Relaxed structures from a DFT study of Ca on Ga's site next to Ge on Ga's site in Ga2O3 (C2/m)

They can include metastable forms and reference structures, such as a clean host or a free molecule. Learned potentials proposed many of the starting structures, and made any amorphous part.

A periodic cell (CaGa66GeO102, charge +1, net moment 1 μB), relaxed in HSE06:
170
Lattice="-3.3664 -4.563 -11.2802 -1.3865 -12.168 5.6401 -10.8923 6.084 -5.6401" pbc="T T T"
Ga -13.567 1.515 -15.263
O -13.081 -4.573 -13.483
O -13.092 -1.516 -13.491
O -13.072 1.537 -13.494
Ga -10.203 -3.047 -12.949
Ga -10.19 0.004 -12.949
O -9.213 -4.569 -12.66
O -9.224 -1.526 -12.642
Ga -13.442 -6.088 -12.333
Ga -13.427 -3.039 -12.342
Ga -13.417 0.011 -12.338
O -5.406 -4.564 -11.655
O -11.555 -3.036 -11.659
O -11.536 0.012 -11.652
O -11.539 -6.101 -11.62
O -13.598 -7.604 -10.923
O -7.455 -6.089 -10.945
O -13.597 -4.573 -10.922
O -7.472 -3.062 -10.908
O -13.599 -1.513 -10.927
Ga -11.754 -10.681 -10.266
Ga -11.719 -7.625 -10.276
Ga -11.724 -4.52 -10.282
Ga -5.575 -6.088 -10.221
Ga -5.56 -3.048 -10.239
Ga -11.724 -1.508 -10.238
Ga -11.724 1.513 -10.222
O -9.84 -4.54 -9.956
Ga -8.881 -9.16 -9.873
O -3.659 -6.093 -9.912
O -9.82 -1.523 -9.909
O -9.813 1.507 -9.922
O -9.803 -7.591 -9.819
Ga -8.797 -6.023 -9.664
Ga -8.827 -3.04 -9.618
Ga -8.838 -0.012 -9.591
O -12.057 -12.178 -9.077
O -12.087 -9.145 -9.132
O -12.118 -6.051 -9.063
O -5.869 -4.556 -9.089
O -12.077 -3.034 -9.086
O -5.905 -1.537 -9.066
O -12.063 0 -9.069
O -12.037 3.04 -9.062
O -5.937 -7.616 -9.039
O -8.329 -9.442 -8.067
O -8.26 -5.838 -7.963
O -8.393 -12.223 -7.809
O -8.408 -2.997 -7.838
O -8.365 0.007 -7.829
Ge -11.713 -6.048 -7.356
Ga -5.461 -13.686 -7.287
Ga -5.431 -10.653 -7.29
Ga -11.73 -9.151 -7.349
Ga -5.384 -7.596 -7.27
Ga -5.443 -4.556 -7.311
Ga -11.642 -3.023 -7.312
Ga -5.466 -1.524 -7.291
Ga -11.603 0.002 -7.293
Ga -11.585 3.039 -7.284
O -10.596 -10.593 -7.061
O -10.879 -7.541 -7.126
O -10.708 -4.627 -7.065
O -4.457 -12.175 -7.013
O -4.43 -9.143 -7.02
O -4.426 -6.058 -7.027
O -4.455 -3.031 -7.011
O -10.634 -1.528 -7
O -10.61 1.515 -7
O -10.605 4.566 -7.03
Ga -8.696 -13.747 -6.669
Ca -8.716 -7.582 -6.74
Ga -8.645 -4.52 -6.68
Ga -2.564 -3.041 -6.68
Ga -8.712 -1.502 -6.667
Ga -8.694 1.526 -6.676
Ga -8.709 -10.79 -6.55
O -12.934 -6.042 -6.073
O -6.798 -13.7 -5.988
O -6.789 -10.674 -6.017
O -12.964 -9.135 -5.981
O -6.759 -4.521 -6.001
O -6.804 -1.514 -5.996
O -6.801 1.522 -6.002
O -6.638 -7.622 -5.915
O -2.707 -4.557 -5.282
O -8.869 -3.016 -5.287
O -2.684 -1.494 -5.276
O -8.858 0.001 -5.269
O -8.853 3.039 -5.281
O -8.86 -12.231 -5.232
O -8.832 -9.31 -5.233
O -8.83 -5.904 -5.219
Ga -6.934 -12.191 -4.562
Ga -6.935 -9.13 -4.586
Ga -13.077 -7.631 -4.571
Ga -6.943 -6.082 -4.592
Ga -6.944 -3.033 -4.603
Ga -6.961 -0.004 -4.59
Ga -6.962 3.032 -4.599
O -5.031 -15.211 -4.277
O -5.023 -12.181 -4.266
O -11.137 -7.603 -4.337
O -11.208 -4.538 -4.288
O -5.027 -3.026 -4.267
O -11.208 -1.506 -4.252
O -5.046 0 -4.274
O -11.186 1.523 -4.254
O -5.022 -9.142 -4.244
O -5.031 -6.078 -4.244
Ga -4.042 -13.701 -3.974
Ga -4.04 -10.657 -3.972
Ga -10.19 -9.153 -3.981
Ga -4.052 -7.607 -3.989
Ga -10.194 -6.048 -3.983
Ga -4.053 -4.556 -3.993
Ga -10.207 -3.027 -3.985
Ga -4.044 -1.509 -3.992
Ga -10.196 0.002 -3.972
Ga -10.187 3.041 -3.982
O -7.254 -10.665 -3.43
O -7.324 -7.606 -3.43
O -7.259 -4.541 -3.443
O -7.294 -1.526 -3.43
O -7.3 1.516 -3.438
O -3.571 -13.686 -2.199
O -3.592 -10.653 -2.192
O -9.755 -9.132 -2.206
O -3.588 -7.613 -2.206
O -9.75 -6.078 -2.209
O -3.573 -4.557 -2.224
O -9.735 -3.042 -2.212
O -3.573 -1.52 -2.222
O -3.59 1.498 -2.208
Ga -6.842 -10.642 -1.651
Ga -6.841 -7.599 -1.662
Ga -6.831 -4.558 -1.685
Ga -6.834 -1.527 -1.66
O -5.863 -12.172 -1.364
O -5.854 -9.12 -1.36
O -5.844 -6.078 -1.369
O -11.995 -4.559 -1.387
O -5.845 -3.044 -1.324
Ga -10.083 -7.608 -1.064
Ga -3.919 -6.087 -1.084
Ga -10.084 -4.563 -1.061
Ga -3.909 -3.036 -1.084
Ga -3.927 -0.015 -1.051
Ga -3.978 -12.167 -1.043
Ga -3.949 -9.122 -1.041
O -2.063 -9.116 -0.353
O -8.198 -7.612 -0.377
O -2.051 -6.078 -0.351
O -8.171 -4.558 -0.379
O -2.037 -3.042 -0.347
O -10.253 -6.092 0.344
O -4.079 -4.555 0.303
O -4.095 -10.653 0.373
O -4.11 -7.592 0.379
Ga -2.223 -10.602 1.072
Ga -2.228 -7.583 1.054
Ga -2.196 -4.549 1.054
O -6.477 -6.124 1.322
O -6.436 -9.13 1.375
Ga -5.452 -10.648 1.662
Ga -5.446 -7.615 1.687
O -2.503 -12.169 2.172
O -2.573 -9.1 2.222
O -2.583 -6.052 2.225
Ga -2.087 -12.166 3.97

A periodic cell (CaGa66GeO102), relaxed in HSE06:
170
Lattice="-3.3664 -4.563 -11.2802 -1.3865 -12.168 5.6401 -10.8923 6.084 -5.6401" pbc="T T T"
Ga -13.568 1.517 -15.259
O -13.088 -4.569 -13.496
O -13.099 -1.517 -13.491
O -13.094 1.526 -13.486
Ga -10.243 -0.024 -12.955
Ga -10.21 -3.053 -12.945
O -9.21 -4.566 -12.669
O -9.241 -1.522 -12.647
Ga -13.434 -6.087 -12.341
Ga -13.436 -3.046 -12.339
Ga -13.445 0 -12.329
O -11.539 -6.097 -11.662
O -11.561 -3.038 -11.656
O -5.409 -4.557 -11.644
O -11.563 -0.002 -11.643
O -13.583 -7.622 -10.914
O -7.456 -6.082 -10.939
O -13.6 -4.568 -10.931
O -7.472 -3.046 -10.909
O -13.61 -1.516 -10.922
Ga -11.723 -10.697 -10.281
Ga -11.687 -7.585 -10.27
Ga -11.725 -4.545 -10.257
Ga -5.574 -6.084 -10.22
Ga -5.562 -3.034 -10.24
Ga -11.726 -1.526 -10.231
Ga -11.725 1.493 -10.214
O -9.828 -4.536 -9.97
O -3.652 -6.088 -9.922
O -9.815 -1.516 -9.915
O -9.82 1.509 -9.932
O -9.788 -7.611 -9.827
Ga -8.805 -9.178 -9.658
Ga -8.81 -6.035 -9.657
Ga -8.824 -3.037 -9.614
Ga -8.816 -0.003 -9.627
O -12.07 -12.186 -9.087
O -12.112 -9.166 -9.06
O -5.9 -7.603 -9.053
O -12.088 -6.073 -9.123
O -5.864 -4.547 -9.093
O -12.068 -3.04 -9.076
O -5.905 -1.517 -9.08
O -12.074 -0.008 -9.069
O -12.013 3.054 -9.103
O -8.251 -9.381 -7.961
O -8.238 -5.832 -7.966
O -8.362 0.016 -7.853
O -8.41 -12.213 -7.832
O -8.375 -2.986 -7.844
Ge -11.711 -9.164 -7.353
Ga -5.452 -13.687 -7.293
Ga -5.437 -10.654 -7.303
Ga -5.411 -7.604 -7.27
Ga -11.713 -6.053 -7.339
Ga -5.473 -4.561 -7.308
Ga -11.598 -3.044 -7.3
Ga -5.466 -1.514 -7.305
Ga -11.604 -0.002 -7.296
Ga -11.597 3.043 -7.305
O -10.705 -10.585 -7.062
O -10.884 -7.674 -7.108
O -4.447 -12.178 -7.012
O -4.438 -9.141 -7.023
O -4.447 -6.06 -7.022
O -10.64 -4.591 -7.028
O -4.478 -3.034 -7.019
O -10.619 -1.52 -7.011
O -10.615 1.52 -7.026
O -10.607 4.563 -7.027
Ca -8.701 -7.601 -6.761
Ga -8.704 -13.712 -6.666
Ga -8.638 -10.685 -6.673
Ga -8.688 -4.522 -6.687
Ga -2.597 -3.045 -6.685
Ga -8.701 -1.497 -6.682
Ga -8.698 1.522 -6.689
O -12.937 -9.17 -6.072
O -6.794 -13.697 -5.999
O -6.752 -10.696 -5.99
O -12.966 -6.072 -5.974
O -6.773 -4.521 -5.989
O -6.798 -1.501 -6.006
O -6.796 1.52 -6.007
O -6.627 -7.611 -5.886
O -8.861 -12.191 -5.284
O -2.703 -4.543 -5.274
O -8.853 -3.008 -5.281
O -2.687 -1.539 -5.271
O -8.856 0.01 -5.284
O -8.854 3.036 -5.285
O -8.824 -9.31 -5.211
O -8.825 -5.912 -5.203
Ga -6.935 -12.169 -4.591
Ga -6.939 -9.13 -4.58
Ga -13.078 -7.567 -4.567
Ga -6.949 -6.079 -4.583
Ga -6.951 -3.044 -4.601
Ga -6.955 -0.006 -4.603
Ga -6.965 3.02 -4.604
O -5.028 -15.205 -4.269
O -5.016 -12.182 -4.257
O -11.144 -7.6 -4.32
O -11.205 -4.549 -4.255
O -5.032 -3.028 -4.268
O -11.18 -1.525 -4.271
O -5.038 -0.001 -4.272
O -11.18 1.522 -4.278
O -5.02 -9.145 -4.228
O -5.029 -6.07 -4.236
Ga -4.031 -13.696 -3.972
Ga -4.033 -10.66 -3.968
Ga -10.189 -9.152 -3.985
Ga -4.061 -7.605 -3.979
Ga -10.182 -6.053 -3.973
Ga -4.054 -4.551 -3.974
Ga -10.19 -3.043 -3.984
Ga -4.045 -1.515 -3.981
Ga -10.2 -0.002 -3.985
Ga -10.194 3.04 -3.985
O -7.249 -10.667 -3.419
O -7.321 -7.607 -3.417
O -7.255 -4.542 -3.413
O -7.291 -1.523 -3.445
O -7.301 1.509 -3.44
O -3.573 -13.696 -2.192
O -3.574 -10.66 -2.187
O -9.76 -9.131 -2.206
O -3.594 -7.606 -2.199
O -9.747 -6.079 -2.191
O -3.577 -4.552 -2.206
O -9.726 -3.051 -2.206
O -3.578 -1.522 -2.211
O -3.606 1.515 -2.198
Ga -6.83 -7.606 -1.66
Ga -6.827 -1.524 -1.677
Ga -6.824 -10.65 -1.648
Ga -6.821 -4.559 -1.647
O -5.843 -12.177 -1.355
O -5.843 -9.125 -1.355
O -5.843 -6.085 -1.362
O -11.988 -4.559 -1.363
O -5.843 -3.036 -1.333
Ga -10.084 -7.612 -1.06
Ga -3.925 -6.082 -1.051
Ga -3.949 -12.17 -1.027
Ga -3.933 -9.123 -1.041
Ga -10.079 -4.56 -1.042
Ga -3.922 -3.039 -1.047
Ga -3.928 -0.006 -1.048
O -2.049 -9.122 -0.357
O -8.193 -7.619 -0.379
O -2.048 -6.084 -0.362
O -2.037 -3.038 -0.359
O -8.169 -4.561 -0.335
O -4.089 -4.562 0.344
O -4.105 -10.642 0.377
O -4.102 -7.599 0.378
O -10.238 -6.09 0.363
Ga -2.204 -7.604 1.047
Ga -2.217 -10.626 1.063
Ga -2.207 -4.561 1.062
O -6.473 -6.112 1.332
O -6.445 -9.131 1.37
Ga -5.451 -10.643 1.669
Ga -5.455 -7.61 1.665
O -2.541 -12.157 2.22
O -2.558 -9.115 2.217
O -2.5 -6.094 2.2
Ga -2.084 -12.161 3.995

A periodic cell (CaGa66GeO102, charge +1, net moment 1 μB), relaxed in DD-r2SCAN (26.5% exact exchange):
170
Lattice="-3.3153 -4.5262 -11.2031 -1.3831 -12.0698 5.6015 -10.7797 6.0349 -5.6015" pbc="T T T"
Ga -13.407 1.503 -15.157
O -12.925 -4.535 -13.389
O -12.938 -1.502 -13.398
O -12.916 1.527 -13.401
Ga -10.089 -3.022 -12.859
Ga -10.075 0.003 -12.86
O -9.102 -4.532 -12.574
O -9.111 -1.514 -12.557
Ga -13.277 -3.013 -12.256
Ga -13.267 0.013 -12.252
Ga -13.29 -6.038 -12.246
O -5.331 -4.527 -11.571
O -11.423 -3.01 -11.574
O -11.405 0.012 -11.567
O -11.407 -6.05 -11.534
O -7.367 -6.04 -10.873
O -13.455 -1.5 -10.855
O -13.452 -7.541 -10.849
O -13.452 -4.535 -10.849
O -7.384 -3.038 -10.837
Ga -11.627 -10.595 -10.195
Ga -11.593 -7.56 -10.2
Ga -5.506 -6.039 -10.15
Ga -11.596 -4.483 -10.21
Ga -5.49 -3.023 -10.169
Ga -11.596 -1.495 -10.168
Ga -11.597 1.502 -10.151
O -9.731 -4.502 -9.883
O -9.704 1.496 -9.851
Ga -8.783 -9.086 -9.817
O -3.609 -6.044 -9.84
O -9.712 -1.51 -9.837
O -9.695 -7.528 -9.74
Ga -8.692 -5.973 -9.599
Ga -8.72 -3.014 -9.55
Ga -8.732 -0.011 -9.524
O -11.965 -9.07 -9.068
O -11.937 -12.08 -9.013
O -5.874 -7.554 -8.976
O -11.992 -5.999 -8.997
O -5.803 -4.518 -9.027
O -11.953 -3.009 -9.022
O -5.841 -1.525 -9.004
O -11.94 0.001 -9.006
O -11.915 3.017 -8.999
O -8.221 -9.368 -8.02
O -8.156 -5.778 -7.911
O -8.291 -12.124 -7.757
O -8.305 -2.968 -7.783
O -8.262 0.01 -7.776
Ga -11.613 -9.083 -7.297
Ge -11.593 -5.996 -7.302
Ga -5.387 -4.518 -7.261
Ga -11.521 -2.994 -7.26
Ga -5.401 -13.575 -7.237
Ga -5.37 -10.568 -7.241
Ga -5.322 -7.533 -7.222
Ga -5.408 -1.511 -7.241
Ga -11.485 0.005 -7.243
Ga -11.468 3.017 -7.234
O -10.772 -7.482 -7.076
O -4.398 -12.078 -6.967
O -10.48 -10.51 -7.017
O -4.373 -9.069 -6.974
O -4.37 -6.006 -6.981
O -10.59 -4.587 -7.016
O -4.4 -3.005 -6.965
O -10.517 -1.512 -6.953
O -10.494 1.505 -6.954
O -10.489 4.53 -6.984
Ca -8.621 -7.52 -6.706
Ga -8.599 -13.636 -6.623
Ga -8.556 -4.478 -6.631
Ga -2.527 -3.015 -6.631
Ga -8.615 -1.486 -6.62
Ga -8.598 1.516 -6.629
Ga -8.616 -10.706 -6.505
O -6.712 -10.59 -5.974
O -12.799 -5.99 -6.024
O -6.683 -4.482 -5.954
O -6.727 -1.5 -5.95
O -6.724 1.511 -5.956
O -6.721 -13.59 -5.944
O -12.829 -9.062 -5.933
O -6.56 -7.56 -5.871
O -8.779 -2.99 -5.253
O -8.769 -12.134 -5.199
O -8.742 -9.235 -5.204
O -8.741 -5.855 -5.189
O -2.676 -4.52 -5.249
O -2.652 -1.481 -5.243
O -8.767 0.003 -5.235
O -8.763 3.016 -5.249
Ga -6.864 -9.055 -4.557
Ga -6.872 -6.031 -4.563
Ga -6.873 -3.007 -4.571
Ga -6.889 -0.003 -4.558
Ga -6.89 3.009 -4.567
Ga -6.863 -12.092 -4.532
Ga -12.948 -7.568 -4.54
O -11.028 -7.54 -4.302
O -11.096 -4.501 -4.253
O -4.977 -15.087 -4.244
O -4.971 -12.082 -4.233
O -4.97 -9.069 -4.212
O -4.98 -6.028 -4.211
O -4.975 -3 -4.233
O -11.095 -1.494 -4.218
O -4.993 0.001 -4.242
O -11.074 1.511 -4.221
Ga -10.082 -9.076 -3.954
Ga -4.004 -7.545 -3.962
Ga -10.086 -5.999 -3.954
Ga -4.004 -4.518 -3.965
Ga -10.097 -3.002 -3.954
Ga -3.994 -1.495 -3.963
Ga -10.078 3.017 -3.954
Ga -3.992 -13.589 -3.944
Ga -3.991 -10.57 -3.943
Ga -10.087 0.002 -3.942
O -7.189 -10.579 -3.406
O -7.257 -7.544 -3.407
O -7.194 -4.504 -3.419
O -7.227 -1.513 -3.405
O -7.233 1.505 -3.413
O -3.524 -13.574 -2.182
O -3.545 -10.566 -2.177
O -9.649 -9.057 -2.193
O -3.542 -7.551 -2.192
O -9.644 -6.027 -2.193
O -3.527 -4.52 -2.209
O -9.629 -3.017 -2.194
O -3.527 -1.507 -2.206
O -3.543 1.486 -2.193
Ga -6.778 -7.536 -1.652
Ga -6.77 -4.521 -1.674
Ga -6.78 -10.555 -1.641
Ga -6.771 -1.514 -1.647
O -5.804 -12.072 -1.357
O -5.794 -9.046 -1.354
O -5.784 -6.027 -1.361
O -11.876 -4.521 -1.379
O -5.786 -3.02 -1.314
Ga -9.983 -7.546 -1.057
Ga -3.878 -6.039 -1.076
Ga -9.984 -4.525 -1.05
Ga -3.867 -3.011 -1.076
Ga -3.937 -12.067 -1.033
Ga -3.908 -9.047 -1.033
Ga -3.886 -0.015 -1.043
O -8.118 -7.55 -0.371
O -8.089 -4.519 -0.369
O -2.039 -9.041 -0.346
O -2.027 -6.029 -0.345
O -2.014 -3.017 -0.34
O -10.159 -6.041 0.339
O -4.042 -4.518 0.298
O -4.06 -10.566 0.367
O -4.073 -7.529 0.372
Ga -2.209 -7.521 1.048
Ga -2.178 -4.514 1.048
Ga -2.205 -10.517 1.065
O -6.422 -6.077 1.316
O -6.38 -9.055 1.369
Ga -5.398 -10.561 1.651
Ga -5.392 -7.553 1.676
O -2.491 -12.07 2.159
O -2.56 -9.026 2.207
O -2.569 -6.004 2.211
Ga -2.078 -12.067 3.943

A periodic cell (CaGa66GeO102), relaxed in DD-r2SCAN (26.5% exact exchange):
170
Lattice="-3.3153 -4.5262 -11.2031 -1.3831 -12.0698 5.6015 -10.7797 6.0349 -5.6015" pbc="T T T"
Ga -13.41 1.504 -15.154
O -12.933 -4.533 -13.403
O -12.945 -1.505 -13.399
O -12.94 1.514 -13.394
Ga -10.097 -3.031 -12.856
Ga -10.127 -0.027 -12.865
O -9.099 -4.531 -12.584
O -9.129 -1.513 -12.562
Ga -13.285 -6.038 -12.254
Ga -13.288 -3.021 -12.254
Ga -13.296 0 -12.244
O -11.408 -6.048 -11.576
O -5.335 -4.521 -11.561
O -11.43 -3.013 -11.572
O -11.431 -0.002 -11.56
O -7.37 -6.034 -10.868
O -13.457 -4.531 -10.859
O -13.467 -1.504 -10.851
O -13.439 -7.561 -10.841
O -7.385 -3.023 -10.838
Ga -11.597 -10.61 -10.21
Ga -11.562 -7.525 -10.196
Ga -5.505 -6.036 -10.152
Ga -11.599 -4.508 -10.186
Ga -5.493 -3.01 -10.171
Ga -11.6 -1.514 -10.162
Ga -11.599 1.481 -10.145
O -3.603 -6.04 -9.851
O -9.721 -4.499 -9.898
O -9.713 1.496 -9.86
O -9.68 -7.55 -9.751
O -9.708 -1.505 -9.843
Ga -8.7 -9.105 -9.593
Ga -8.706 -5.986 -9.592
Ga -8.712 -0.003 -9.559
Ga -8.718 -3.013 -9.547
O -11.966 -6.024 -9.059
O -11.948 -12.087 -9.023
O -11.987 -9.093 -8.995
O -5.837 -7.543 -8.992
O -5.798 -4.51 -9.032
O -11.947 -3.016 -9.013
O -5.843 -1.505 -9.018
O -11.952 -0.009 -9.007
O -11.893 3.028 -9.04
O -8.147 -9.315 -7.909
O -8.131 -5.774 -7.915
O -8.31 -12.117 -7.779
O -8.272 -2.96 -7.789
O -8.261 0.016 -7.798
Ga -5.382 -10.568 -7.254
Ge -11.592 -9.093 -7.3
Ga -11.596 -6 -7.288
Ga -5.417 -4.525 -7.26
Ga -11.48 -3.017 -7.25
Ga -5.409 -1.503 -7.255
Ga -11.48 3.019 -7.256
Ga -5.393 -13.576 -7.244
Ga -5.353 -7.543 -7.223
Ga -11.486 -0.001 -7.247
O -10.776 -7.611 -7.058
O -4.392 -12.08 -6.966
O -10.588 -10.502 -7.014
O -4.384 -9.068 -6.979
O -4.392 -6.011 -6.978
O -10.524 -4.552 -6.982
O -4.423 -3.011 -6.974
O -10.504 -1.506 -6.966
O -10.5 1.509 -6.98
O -10.492 4.526 -6.982
Ca -8.608 -7.538 -6.725
Ga -8.609 -13.603 -6.62
Ga -8.55 -10.601 -6.625
Ga -8.593 -4.483 -6.638
Ga -2.561 -3.022 -6.637
Ga -8.606 -1.484 -6.634
Ga -8.602 1.511 -6.642
O -6.718 -13.587 -5.954
O -12.803 -9.099 -6.024
O -6.721 -1.488 -5.96
O -6.72 1.507 -5.961
O -6.677 -10.612 -5.944
O -12.832 -6.023 -5.928
O -6.696 -4.483 -5.942
O -6.551 -7.549 -5.842
O -8.773 -12.094 -5.251
O -8.764 3.012 -5.251
O -8.737 -9.236 -5.181
O -8.736 -5.862 -5.172
O -2.673 -4.508 -5.242
O -8.763 -2.983 -5.247
O -2.656 -1.528 -5.238
O -8.767 0.01 -5.25
Ga -6.865 -12.071 -4.559
Ga -6.87 -9.057 -4.55
Ga -6.879 -6.031 -4.553
Ga -6.879 -3.019 -4.568
Ga -6.884 -0.006 -4.571
Ga -6.893 2.996 -4.572
Ga -12.95 -7.508 -4.537
O -11.036 -7.54 -4.285
O -4.975 -15.082 -4.237
O -4.965 -12.085 -4.224
O -4.97 -9.073 -4.195
O -4.978 -6.021 -4.202
O -11.094 -4.514 -4.221
O -4.98 -3.003 -4.234
O -11.069 -1.515 -4.239
O -4.986 0 -4.239
O -11.069 1.509 -4.246
Ga -10.083 -9.078 -3.956
Ga -4.013 -7.545 -3.952
Ga -10.082 -3.019 -3.954
Ga -3.996 -1.502 -3.953
Ga -10.093 -0.003 -3.956
Ga -10.086 3.015 -3.957
Ga -3.982 -13.585 -3.943
Ga -3.985 -10.574 -3.94
Ga -10.076 -6.007 -3.945
Ga -4.006 -4.515 -3.947
O -7.185 -10.582 -3.394
O -7.256 -7.547 -3.394
O -7.19 -4.506 -3.389
O -7.224 -1.51 -3.419
O -7.234 1.498 -3.415
O -3.527 -13.586 -2.176
O -3.529 -10.575 -2.173
O -9.656 -9.057 -2.191
O -3.549 -7.546 -2.185
O -9.643 -6.03 -2.177
O -3.532 -4.516 -2.192
O -9.623 -3.027 -2.19
O -3.533 -1.511 -2.196
O -3.56 1.501 -2.184
Ga -6.766 -1.513 -1.665
Ga -6.762 -10.565 -1.636
Ga -6.768 -7.546 -1.649
Ga -6.76 -4.524 -1.635
O -5.784 -6.037 -1.355
O -11.871 -4.522 -1.356
O -5.785 -12.08 -1.349
O -5.784 -9.053 -1.349
O -5.785 -3.013 -1.325
Ga -9.985 -7.551 -1.052
Ga -3.909 -12.072 -1.019
Ga -3.893 -9.05 -1.034
Ga -3.885 -6.034 -1.045
Ga -9.98 -4.523 -1.034
Ga -3.881 -3.015 -1.039
Ga -3.888 -0.007 -1.04
O -2.027 -9.049 -0.351
O -8.113 -7.558 -0.372
O -2.025 -6.036 -0.357
O -2.015 -3.014 -0.353
O -8.089 -4.524 -0.328
O -4.053 -4.526 0.338
O -4.071 -10.556 0.371
O -4.066 -7.539 0.371
O -10.146 -6.041 0.358
Ga -2.186 -7.544 1.039
Ga -2.201 -10.542 1.056
Ga -2.19 -4.526 1.054
O -6.416 -6.063 1.327
O -6.389 -9.057 1.364
Ga -5.398 -10.556 1.659
Ga -5.4 -7.549 1.655
O -2.531 -12.06 2.206
O -2.546 -9.043 2.202
O -2.486 -6.047 2.184
Ga -2.075 -12.063 3.967

A periodic cell (CaGa66GeO102), relaxed in r2SCAN:
170
Lattice="-3.3555 -4.5596 -11.2827 -1.3864 -12.1589 5.6413 -10.8701 6.0794 -5.6413" pbc="T T T"
Ga -13.533 1.515 -15.26
O -13.042 -4.566 -13.497
O -13.054 -1.516 -13.493
O -13.048 1.526 -13.488
Ga -10.192 -3.052 -12.95
Ga -10.224 -0.026 -12.96
O -9.186 -4.563 -12.676
O -9.217 -1.522 -12.653
Ga -13.404 -6.083 -12.342
Ga -13.407 -3.044 -12.342
Ga -13.416 0 -12.331
O -11.51 -6.091 -11.656
O -11.533 -3.035 -11.652
O -5.391 -4.554 -11.641
O -11.534 -0.002 -11.639
O -13.556 -7.616 -10.921
O -7.441 -6.079 -10.946
O -13.575 -4.564 -10.939
O -7.456 -3.045 -10.917
O -13.586 -1.516 -10.93
Ga -11.698 -10.688 -10.282
Ga -11.662 -7.58 -10.268
Ga -11.701 -4.542 -10.258
Ga -5.56 -6.08 -10.222
Ga -5.547 -3.032 -10.242
Ga -11.702 -1.526 -10.233
Ga -11.702 1.492 -10.215
O -9.808 -4.532 -9.966
O -3.643 -6.084 -9.92
O -9.795 -1.516 -9.911
O -9.801 1.508 -9.929
O -9.767 -7.605 -9.814
Ga -8.779 -9.173 -9.657
Ga -8.784 -6.029 -9.655
Ga -8.797 -3.035 -9.612
Ga -8.792 -0.003 -9.625
O -12.061 -12.176 -9.089
O -12.099 -9.158 -9.063
O -5.903 -7.598 -9.056
O -12.078 -6.069 -9.124
O -5.861 -4.543 -9.096
O -12.06 -3.039 -9.078
O -5.908 -1.516 -9.082
O -12.066 -0.01 -9.072
O -12.008 3.05 -9.103
O -8.208 -9.379 -7.964
O -8.194 -5.82 -7.969
O -8.326 0.015 -7.854
O -8.374 -12.206 -7.834
O -8.337 -2.983 -7.844
Ge -11.691 -9.158 -7.353
Ga -5.444 -13.677 -7.298
Ga -5.433 -10.646 -7.307
Ga -5.406 -7.599 -7.276
Ga -11.696 -6.046 -7.342
Ga -5.469 -4.559 -7.313
Ga -11.579 -3.041 -7.305
Ga -5.46 -1.514 -7.309
Ga -11.585 -0.002 -7.301
Ga -11.578 3.04 -7.308
O -10.676 -10.58 -7.066
O -10.863 -7.666 -7.106
O -4.436 -12.169 -7.017
O -4.428 -9.134 -7.03
O -4.436 -6.056 -7.03
O -10.614 -4.587 -7.034
O -4.468 -3.033 -7.024
O -10.594 -1.519 -7.018
O -10.59 1.519 -7.032
O -10.582 4.559 -7.034
Ca -8.681 -7.594 -6.778
Ga -8.684 -13.702 -6.669
Ga -8.625 -10.677 -6.675
Ga -8.669 -4.518 -6.687
Ga -2.591 -3.044 -6.685
Ga -8.681 -1.495 -6.683
Ga -8.677 1.521 -6.691
O -12.911 -9.164 -6.059
O -6.777 -13.687 -5.994
O -6.737 -10.687 -5.985
O -12.938 -6.067 -5.967
O -6.756 -4.519 -5.983
O -6.781 -1.501 -6
O -6.779 1.518 -6.002
O -6.612 -7.605 -5.884
O -8.847 -12.182 -5.29
O -2.702 -4.542 -5.281
O -8.838 -3.007 -5.287
O -2.685 -1.539 -5.277
O -8.841 0.009 -5.29
O -8.839 3.034 -5.291
O -8.811 -9.298 -5.222
O -8.812 -5.912 -5.213
Ga -6.924 -12.16 -4.59
Ga -6.929 -9.124 -4.583
Ga -13.056 -7.564 -4.567
Ga -6.939 -6.076 -4.585
Ga -6.939 -3.041 -4.599
Ga -6.943 -0.006 -4.602
Ga -6.952 3.019 -4.605
O -5.018 -15.193 -4.266
O -5.008 -12.173 -4.252
O -11.127 -7.596 -4.312
O -5.025 -3.026 -4.262
O -11.159 -1.526 -4.267
O -5.03 -0.001 -4.267
O -11.159 1.52 -4.274
O -5.014 -9.14 -4.224
O -5.023 -6.066 -4.231
O -11.185 -4.548 -4.25
Ga -4.017 -13.685 -3.969
Ga -4.02 -10.652 -3.966
Ga -10.164 -9.145 -3.983
Ga -4.05 -7.601 -3.978
Ga -10.158 -6.051 -3.972
Ga -4.043 -4.549 -3.972
Ga -10.165 -3.042 -3.98
Ga -4.032 -1.514 -3.977
Ga -10.176 -0.003 -3.982
Ga -10.168 3.037 -3.983
O -7.254 -10.659 -3.42
O -7.326 -7.603 -3.42
O -7.259 -4.539 -3.414
O -7.294 -1.521 -3.444
O -7.304 1.509 -3.44
O -3.548 -13.686 -2.19
O -3.55 -10.653 -2.187
O -9.723 -9.124 -2.207
O -3.571 -7.601 -2.2
O -9.71 -6.075 -2.192
O -3.553 -4.549 -2.206
O -9.691 -3.049 -2.205
O -3.555 -1.522 -2.211
O -3.581 1.513 -2.198
Ga -6.816 -10.642 -1.651
Ga -6.823 -7.601 -1.665
Ga -6.82 -1.523 -1.679
Ga -6.814 -4.557 -1.649
O -5.832 -12.169 -1.36
O -5.831 -9.119 -1.36
O -5.831 -6.082 -1.366
O -11.964 -4.556 -1.368
O -5.832 -3.034 -1.334
Ga -10.064 -7.607 -1.061
Ga -3.917 -6.079 -1.053
Ga -3.941 -12.161 -1.026
Ga -3.925 -9.116 -1.042
Ga -10.058 -4.557 -1.043
Ga -3.913 -3.037 -1.047
Ga -3.919 -0.007 -1.048
O -2.042 -9.116 -0.351
O -8.175 -7.615 -0.373
O -2.041 -6.08 -0.357
O -2.03 -3.037 -0.352
O -8.151 -4.558 -0.328
O -4.085 -4.559 0.339
O -4.103 -10.633 0.371
O -4.097 -7.594 0.371
O -10.223 -6.085 0.358
Ga -2.2 -7.6 1.047
Ga -2.216 -10.62 1.065
Ga -2.204 -4.559 1.063
O -6.463 -6.107 1.34
O -6.436 -9.124 1.376
Ga -5.438 -10.635 1.673
Ga -5.44 -7.605 1.668
O -2.557 -12.149 2.221
O -2.572 -9.109 2.217
O -2.509 -6.092 2.198
Ga -2.086 -12.152 3.993
